DFT results

compound; system; functional; remark; optical m* for n-type carriers [m_0]; unscreened plasma frequency [eV]
P-substituted InGaZnO4 (R3m, 11.1% of the Zn sublattice, 1.4×10²¹ cm⁻³); non-SOC calculation, crystal with distinct Ga and Zn layers, ordered array of charge-neutral dopants, local symmetry Cs, undoped lattice constants from r2SCAN; TASK on r2SCAN geometries; "the same calculation in HSE06 missed its lab check; the host is distorted throughout the cell; another form is close in energy, and other methods may prefer it"; 0.518; 1.90
MgZnO2, Pmc2₁ phase, with 6.25% of Zn replaced by Sb (1.3 × 10^21 cm^-3); chemically ordered alloy, supercell of neutral dopants, lattice constants from undoped r2SCAN, m dopant site, SOC not included; HSE06 on r2SCAN geometries; "this method missed its lab check; another form is close in energy, and other methods may prefer it; the mass is rough, as the band is strongly mixed"; 0.618; 1.72
BAs (F-43m) with C on 6.25% of the B sites (2.3×10²¹ cm⁻³); periodic array of neutral dopants, at the undoped r2SCAN lattice, no spin-orbit coupling; r2SCAN meta-GGA; "the same calculation in HSE06 missed its lab check; the band is ill-defined at some k-points"; 0.446; 2.66
MgZnO2, Pmc2₁ phase, with 12.5% of Zn replaced by In (2.6 × 10^21 cm^-3); long-range-ordered alloy, regularly spaced neutral dopants, constrained to the pristine r2SCAN cell, no SO coupling; r2SCAN meta-GGA; the same calculation in HSE06 missed its lab check; 0.623; 2.42
MgZnO2 (Pmc21) with Hf on 3.12% of the Mg sites (6.6×10²⁰ cm⁻³); ordered alloy, periodic array of neutral dopants, at the undoped r2SCAN lattice, no spin-orbit coupling; r2SCAN meta-GGA; the same calculation in HSE06 missed its lab check; 0.505; 1.90
BAs (space group F-43m) doped with Sn to 2.3×10²¹ cm⁻³ (6.25% substitution of B); neutral dopants on a regular lattice, r2SCAN cell of the dopant-free crystal, SOC off; LAK on r2SCAN geometries; the same calculation in HSE06 missed its lab check; 0.427; 2.72